Computed values

Crystal & Space group & Case & Theory & Remark & Result & lab value \\
\hline
Mo & Im-3m & +3% uniaxial strain along [001], other dimensions held & HSE12s & - & calculated band-gap energy 0.00 eV & unstrained Mo (Im-3m): band gap 0 eV (a metal, no gap) \\
InS (indium(II) sulfide) & Pnnm, No. 58 & (100) plane strained biaxially by +1%, remaining dimensions unchanged & r2SCAN & - & average distance from each atom to its closest neighbor 2.533 angstrom; minimum first-shell distance around S 2.533 angstrom; longest S–neighbour distance in the first coordination sphere 2.565 angstrom & - \\
ordered ZnS$_{0.2}$Te$_{0.8}$ & I$\bar{4}$, No. 82 & - & HSE06 & - & formation energy from the elements -0.67 eV/atom & - \\
Ga2AsSb & Cm & - & PET-OMAD-S (machine-learned potential) & - & volume per atom 25.5 Å³ per atom & - \\
Ga$_3$AlP$_3$Sb & R3m, No. 160 & - & GAM & - & volume per atom 23.1 Å³ per atom & - \\
Ba$_2$Ca$_2$Ag$_4$As$_3$P & Cm, No. 8 & - & PET-MAD-S 1.6 (machine-learned potential) & - & volume per atom 24.5 Å³ per atom & - \\
Ta$_2$Sn & P6$_3$/mmc, No. 194 & - & PBEsol & - & density ρ 14.34 g/cc; average distance from each atom to its closest neighbor 2.777 angstrom; a-axis lattice constant 4.784 angstrom; lattice parameter c 5.615 angstrom; average Sn-site bond length (11 nearest neighbors) 2.954 angstrom & - \\
MgCdHg$_4$Te$_6$ & P3m1, No. 156 & +0.5% biaxial strain parallel to (0001) & r2SCAN & without LO-TO splitting & ω$_{max}$(Γ) 253 cm-1 & - \\